Simulation summary

compound, symmetry, system, functional, remark, result
Mg4ZnO5, C2/m, -, "r2SCAN+U, scaled to measurement", -, Mn²⁺ emission energy (r2SCAN+U) 1.69 eV
TlO2H, Cmc2_1, "scheme: MBD-FI, parts: layers", HSE06 without dispersion (on r2SCAN+rVV10's structures), -, "exfoliation energy (HSE06, no vdW correction) 31.6 meV/Å²"
Ti6Li11O18, P2_1/m, -, r2SCAN+U, the magnetic order is undecided, net magnetization 0.0 μB per atom
AgRu15Ti16, Fm-3m, -, r²SCAN, -, formation energy from the elements -0.8 eV/atom
Zn16PbGe8Si7As32, P-4, -, r2SCANh, -, formation energy from the elements -0.3 eV/atom
Sn2AlLiS4, P-1, -, HSE06+D3, -, formation energy from the elements -0.9 eV/atom
Dy2Ge2O7, P4_12_12, -, PBEsol, -, bulk modulus B_0 147 GPa
OsPr6Br10, P-1, -, r2SCAN+rVV10, -, ρ 5.21 g/cc; energy above the convex hull of competing phases -9 meV/atom
Zn2Mg5O7, C2/m, (10-1) surface, r²SCAN, -, surface energy γ 1.3 J/m^2
Al15Ga16Si2As31, R3m, -, r2SCANh, -, calculated SOC-corrected band gap 1.25 eV; ρ 4.47 g/cc; energy above the convex hull of competing phases 17 meV/atom
NdLaS2, R-3m, ISPIN = 1, r²SCAN, -, ρ 5.85 g/cc; electronic DOS g(E_F) 0.508 per eV per atom
Os2TaTi, Fm-3m, -, r²SCAN, -, formation energy from the elements -0.6 eV/atom
ZnIrNbMg, F-43m, (311) surface, r²SCAN, may be polar, surface energy γ 1.9 J/m^2
Al4YN5, P6_3mc, -, r²SCAN, -, shear elastic modulus 110 GPa; modulus of elasticity 274 GPa
ReTiB3, Cmcm, -, PBEsol, -, formation energy from the elements -0.7 eV/atom
β-V2O5, P2_1/m, (001) surface, r2SCAN+D4, -, surface energy γ 0.2 J/m^2
VNbO5, P4/n, -, r²SCAN, -, surface energy weighted by Wulff facet area fractions 0.55 J/m^2; surface area fraction of the dominant form on the equilibrium crystal shape 43 %; equilibrium morphology flatness 2.06; equilibrium crystal shape (ECS) elongation 1; ECS sphericity 0.84; ΔE_f (5 nm particle) -2.646 eV/atom
Li2NbPN4, Pc, -, r²SCAN, -, V/N 11 A^3/atom
Al2Zn, P-3m1, "(0001) surface, different surface termination", r²SCAN, -, surface energy γ 0.9 J/m^2
V6Ca4Ba6O25, P-3, -, r²SCAN, -, bulk modulus B_0 71 GPa
AlTa2ScB4, P6_3/mmc, -, r²SCAN, -, ρ 8.66 g/cc; energy above the convex hull of competing phases 52 meV/atom; atomisation energy per atom 6.83 eV/atom; electronic DOS g(E_F) 0.13 per eV per atom
Ni3Se4O15, C2/m, (100) surface, "HSE06, as a correction to r2SCAN+U+rVV10", -, "ionization energy (HSE06) 9.79 eV; E_vac − E_CBM (HSE06, most stable face) 5.63 eV"
InRhSc2, Fm-3m, -, r²SCAN, -, ρ 6.60 g/cc; energy above the convex hull of competing phases 134 meV/atom; atomisation energy per atom 4.66 eV/atom; electronic DOS g(E_F) 0.55 per eV per atom
RhB, P6_3/mmc, (10-12) surface, r²SCAN, -, surface energy γ 2.0 J/m^2
Ba3PtAu2Al9, P4/nmm, -, r²SCAN, -, formation energy from the elements -0.5 eV/atom
SiTeS, P2_1/c, -, r2SCAN+D4, -, ρ 3.64 g/cc; energy above the convex hull of competing phases 16 meV/atom
CaTa3Ru4, Im-3m, -, r²SCAN, -, ρ 12.73 g/cc; energy above the convex hull of competing phases 135 meV/atom; atomisation energy per atom 6.62 eV/atom; electronic DOS g(E_F) 0.48 per eV per atom
AgGa2O4H, Pmn2_1, -, r²SCAN, -, V/N 10 A^3/atom
Al3Y6O, Cmc2_1, -, r²SCAN, -, largest local moment 0.07 μ_B; spontaneous magnetization 0.03 T; magnitude of the spin polarisation of the Fermi-level density of states 9 %
Ga3SiCN3, Pm, -, r²SCAN, no self-trapped carrier was found, STH binding energy 0.00 eV
BeSiAs2, Pmc21, start: r²SCAN, GW (G0W0 from r2SCAN), -, calculated band-gap energy 1.6 eV
Ti2PtMg2O8, C2/m, -, HSE06, -, calculated band-gap energy 3.7 eV